DFT results

With HSE06+D3(BJ), we obtain for Ga replacing Sn in F2H2Sn in #4 (1/6 substitution) (remark: doubtful: it includes the strain energy of another functional's geometry) a substitutional energy of 1.00 eV. Calculations on Pb replacing In (site 2 of 4) in In5Rh in #51 (1/20 substitution) with r2SCAN meta-GGA yield a substitutional energy of 0.13 eV. With vdW-DF3-opt1, we obtain for Ge replacing Pt (next to 3 Pt and 3 Te) in Pt2Te3 in #12 (1/12 substitution) (remark: doubtful: it includes the strain energy of another functional's geometry) a substitutional energy of 1.08 eV. With optB88-vdW, we obtain for Zr replacing Y (10-fold site) in Pd2Y3 in #148 (1/18 substitution) (remark: doubtful: it includes the strain energy of another functional's geometry) a substitutional energy of 0.70 eV. With r²SCAN+SOC, we obtain for Cl replacing C in C2Mo3N2Ta in #187 (1/8 substitution) (remark: doubtful: it includes the strain energy of another functional's geometry) a substitutional energy of 1.93 eV. With r2SCAN meta-GGA, we obtain for Re substituting for Mn (next to 6 Al and 6 Mn) in gamma2-Mn5Al8 in R3m (1 in 10) a substitutional energy of 0.06 eV. Calculations on Hf replacing Te in α-tellurium(IV) oxide in #92 (1/8 substitution) with DFT (PBEsol) yield a substitutional energy of -6.82 eV. Calculations on Al replacing Cd (3-fold site) in As3Cd4Na in #166 (1/16 substitution) with DFT (PBEsol) (remark: doubtful) yield a substitutional energy of -0.12 eV. With DFT-LDA, we obtain for P replacing Te in Te3Ti2 in #148 (1/18 substitution) (remark: doubtful: it includes the strain energy of another functional's geometry) a substitutional energy of 0.03 eV. Calculations on N substituting for P (site 1 of 4) in Ga5AlP6 in Pmm2 (1 in 12) with SevenNet-0 (machine-learned potential) yield a substitutional energy of 0.69 eV. Calculations on a substitutional Mo atom in face-centered cubic platinum (1/27 substitution) with PET-OMAD-S (machine-learned potential) yield a substitutional energy of -1.92 eV. With r²SCAN+rVV10, we obtain for Ni substituting for Pt in RuPtAl2 in P4/mmm (1 in 8) a substitutional energy of 0.92 eV. Calculations on Cu replacing Sb (next to 3 Se and 3 Te) in Sb2Se2Te in #160 (1/14 substitution) with DFT-LDA (remark: doubtful: it includes the strain energy of another functional's geometry) yield a substitutional energy of 1.31 eV. With HSE06 hybrid DFT, we obtain for Au replacing Pt in Mg2PdPt in #65 (1/8 substitution) a substitutional energy of 1.00 eV. With rVV10, we obtain for Cl replacing Se in 2H-niobium(IV) selenide (1/16 substitution) a substitutional energy of -1.18 eV. Calculations on Ta substituting for Ge in GeCu2O4 in Fddd (1 in 4) with SCAN+rVV10 (remark: not the ground state; doubtful: it includes the strain energy of another functional's geometry) yield a substitutional energy of -3.36 eV. With r²SCAN+rVV10, we obtain for Co replacing Pt (site 2 of 2) in Fe3C-type Pt3Si (1/24 substitution) (remark: doubtful: it includes the strain energy of another functional's geometry) a substitutional energy of 0.61 eV. Calculations on Bi replacing Si in C2SiTi2W in #194 (1/8 substitution) with r²SCAN+SOC (remark: doubtful: it includes the strain energy of another functional's geometry) yield a substitutional energy of 1.62 eV. Calculations on Si replacing B (site 2 of 2) in B3Ca4LuO10 in #8 (1/6 substitution) with r²SCAN+D3(BJ)-ATM yield a substitutional energy of 2.25 eV. Calculations on Ga replacing Si (next to 10 Ni) in CoGe2Ni7Si2 in #6 (1/4 substitution) with TM (remark: doubtful: it includes the strain energy of another functional's geometry) yield a substitutional energy of 0.60 eV. With HSE06 hybrid DFT, we obtain for Ta replacing W (site 1 of 2) in O8W3 in #13 (1/12 substitution) (remark: doubtful: the cell isn't fully relaxed) a substitutional energy of -3.50 eV. Calculations on Sc substituting for Ga in SC16 GaAs in Pa-3 (1 in 16) with HSE06 hybrid DFT (remark: doubtful: it includes the strain energy of another functional's geometry) yield a substitutional energy of -1.26 eV. Calculations on Te replacing Se in a sheet of ordered HfS1.5Se0.5 (1/6 substitution) with HSE06 hybrid DFT yield a substitutional energy of 0.89 eV. Calculations on K replacing Sr (3-fold site) in Cl2H12Sr7 in #174 (1/14 substitution) with HSE06 hybrid DFT (remark: doubtful: it includes the strain energy of another functional's geometry) yield a substitutional energy of 4.22 eV.